Ti3MoIn2 in P4/mmm by DFT (PBEsol) -> second-order elastic constant C33 150.6 GPa, second-order elastic constant C44 75.27 GPa, orientationally averaged unscreened plasma frequency 2.401 eV, intraband plasma energy for polarisation parallel to the basal plane 2.601 eV, (ρλ)_avg over directions 23.22 10⁻¹⁶ Ω m², ρλ perpendicular to the c-axis 22.55 10⁻¹⁶ Ω m²